hybrid DFT (HSE06) gives Sr2PuRuO6 (P21/c) a theoretical E$_{g}$ of 1.32 eV.

hybrid DFT (HSE06) gives TiGeSe$_{3}$ (Pnma) a theoretical E$_{g}$ of 0.59 eV.

DFT (r2SCAN) gives Mn2Cu4InSn (R-3m) a theoretical E$_{g}$ of 0.00 eV.

DFT (r2SCAN) predicts that Cu$_{2}$Y$_{6}$N (P2$_{1}$/c) has a theoretical E$_{g}$ of 0.00 eV.

DFT (r2SCAN) gives Ga$_{3}$Ru$_{4}$Mn (I4/mmm) a theoretical E$_{g}$ of 0.00 eV.

DFT (r2SCAN) predicts that Ba$_{4}$Sb$_{6}$O$_{19}$ (I23) has a theoretical E$_{g}$ of 1.87 eV.

hybrid DFT (HSE06) gives InGe$_{2}$TaO$_{8}$ (I$\bar{4}$m2) a theoretical E$_{g}$ of 5.25 eV.

DFT (r2SCAN) gives Al$_{2}$Ba (C2/m) a theoretical E$_{g}$ of 0.00 eV.

DFT (r2SCAN) predicts that AuY$_{6}$Se$_{5}$ (C2/m) has a theoretical E$_{g}$ of 0.00 eV.

hybrid DFT (HSE06) gives Cr2AlSi3 (P4mm) a theoretical E$_{g}$ of 0.00 eV.

hybrid DFT (HSE06) predicts that B$_{2}$H$_{6}$Br$_{2}$ (P$\bar{1}$) has a theoretical E$_{g}$ of 5.16 eV.

GW (G0W0 from r2SCAN) predicts that ZrHf$_{3}$O$_{8}$ (I$\bar{4}$2m) has a theoretical E$_{g}$ of 6.63 eV.

r2SCAN+rVV10 predicts that Y$_{5}$Se$_{6}$ (C2/m) has a theoretical E$_{g}$ of 0.00 eV.

DFT (r2SCAN) gives Ni$_{2}$Sc$_{13}$ (P$\bar{1}$) a theoretical E$_{g}$ of 0.00 eV.

hybrid DFT (HSE06) gives PuPbLi$_{2}$Cl$_{8}$ (P$\bar{1}$) a theoretical E$_{g}$ of 1.92 eV.

hybrid DFT (HSE06) predicts that Pb2Mo(PO4)(P2O7) (P21/c) has a theoretical E$_{g}$ of 3.97 eV.